Formula; Space group; Theory; Elastic stiffness constant C44 [GPa]; Polycrystalline Poisson's ratio ν (Hill average); Polycrystalline P-wave velocity [km s⁻¹]; Transverse elastic wave velocity in the polycrystal [km s⁻¹]; Debye temperature from elastic constants [K]
AgIn2AsSe2; I-4m2; DFT-PBEsol; 22.55; 0.356; 3.685; 1.744; 193.1